Within r2SCAN with HSE06 band edges, Cu on Al's site in 2H-CuAlO2 in P63/mmc (remark: further charges may be stable) is found to have a photoluminescence linewidth at 300 K for recombination of a conduction-band electron with the defect in charge state 0 of 0.38 eV.
The (11-1) surface of Cu2Ga2SeS3 in C2 (ending in CuGaSeS over Cu, from the bulk band edges) was studied in HSE, where its EA equals 3.9 eV.